First-principles data

At the r2SCAN+rVV10 level, Tl₄BrCl₃ in Pmmm shows a 6s-projected electron count per Tl site in the occupied bands of 1.9, a barycentre of the filled part of the Tl 6s band referenced to the valence band edge Ev of -3.79 eV, a 6p-projected electron count per Tl site in the occupied bands of 0.8, a 4p-projected electron count per Br site in the occupied bands of 5.3, a barycentre of the filled part of the Br 4p band referenced to the valence band edge Ev of -1.82 eV and a 3p-projected electron count per Cl site in the occupied bands of 5.4.